Calculated properties

GeInSbTe₄, 2D sheet, using the GeBiSbTe₄ cell parameters by DFT (LDA) (remark: doubtful) -> E_vac − E_VBM 5.53 eV